amorphous In-Zn oxide (In:Zn = 1:3), Zn atom (bonded to 4 O; 3.18 Å from the defect) at interstitial H (charge +1; as a hydroxyl; nearest metals Zn at 2.3 Å, Zn at 2.5 Å, In at 2.6 Å, In at 2.9 Å and Zn at 2.9 Å)
functional: r²SCAN
remark: such values missed their lab check; a learned potential made the glass; includes a lasting rearrangement of the glass
⁶⁷Zn quadrupole coupling constant (C_Q): -9.9 MHz
EFG asymmetry parameter η: 0.66